Calculated properties

Within PBEsol on r2SCAN+rVV10 geometries, a vacuum-separated HfO2 (100) slab containing 6 cation planes and constructed from the antipolar orthorhombic structure (space group Pbca) (indexed on a 10.0 × 5.2 × 5.0 Å cell, with 2 NH3 taken up on each face per 26 Å² cell) (remark: not checked against measurements; sensitive to the arrangement of H) is found to have an absolute value of the vacuum-level discontinuity across the film of 0.00 eV. Within r2SCAN+rVV10, a free-standing (110) slab of polar orthorhombic (Pca21) ZrO2 with 8 cation layers (polar axis c, with 3 HCl taken up on each face per 37 Å² cell) (remark: not checked against measurements; sensitive to the arrangement of H) is found to have an absolute value of the vacuum-level discontinuity across the film of 0.01 eV and an ionisation potential shift relative to the clean slab (measured from the bulk valence band maximum, averaged over the two faces) of 2.55 eV.